{"compound": "O6SnSr2Zr", "space_group": "P4/m", "system": "-1% (110) biaxial strain", "method": "rigid-ion Morse (force field)", "total energy per atom referenced to zero strain [meV per atom]": 3.370, "average of the two in-plane principal stresses (tension taken as positive) [GPa]": -4.015}
{"compound": "AsGaInP", "space_group": "P-4m2", "system": "-2.4% (110) biaxial strain", "method": "PET-OMat-S (machine-learned potential)", "total energy per atom referenced to zero strain [meV per atom]": 8.711, "average of the two in-plane principal stresses (tension taken as positive) [GPa]": -2.372}
{"compound": "B2NP", "space_group": "P-6m2", "method": "SevenNet-l3i5+D3(BJ) (machine-learned potential)", "remark": "doubtful: it relaxed to a cell whose proportions differ from the given one's by over 8%", "C44 [GPa]": 4.44}
{"compound": "HfSi8Ti7", "space_group": "Pmmm", "system": "uniaxial strain ∥ [010]: -1.6%", "method": "PET-MAD-S 1.6 (machine-learned potential)", "V/N [Å^3/atom]": 15}
{"compound": "F2N2Sr2Ti", "space_group": "I4/mmm", "system": "at 10 GPa", "method": "DFT (PBEsol)", "remark": "doubtful", "electron effective mass m* [m₀]": 0.11}
{"compound": "C2SiTi", "space_group": "P6_3mc", "system": "P3m1 configuration, 50% heteroatomic pairs", "method": "DFT (PBE)", "calculated density [g/cc]": 3.507, "mean distance to the closest neighbouring atom [Å]": 1.940}
{"compound": "HfNW", "space_group": "Cm", "method": "DFT (PBEsol)", "average DOS within approximately ±0.2 eV of the Fermi level [states/eV per atom]": 0.318}
{"compound": "Mo2Ta2W", "space_group": "Fmmm", "system": "+1.5% (001) biaxial strain", "method": "DFT (PBE)", "average DOS within approximately ±0.2 eV of the Fermi level [states/eV per atom]": 0.552}
{"compound": "Hf2N2OTi", "space_group": "I4/mmm", "method": "SevenNet-0 (machine-learned potential)", "V/N [Å^3/atom]": 11}
{"compound": "GdCuSn", "space_group": "P63mc", "system": "+2% uniaxial strain along [1-100], other dimensions held", "method": "DFT (PBEsol)", "remark": "doubtful", "average DOS within approximately ±0.2 eV of the Fermi level [states/eV per atom]": 0.207, "DOS spin polarization near EF [%]": 28.41}
{"compound": "AgCuSn8", "space_group": "C222", "method": "PET-MAD-S 1.6 (machine-learned potential)", "remark": "without LO-TO splitting", "maximum zone-center phonon frequency (no LO-TO splitting) [cm^-1]": 149}
{"compound": "Ba3O9SnTi2", "space_group": "P4/mmm", "system": "at 4 GPa", "method": "AM05", "theoretical Eg [eV]": 1.7}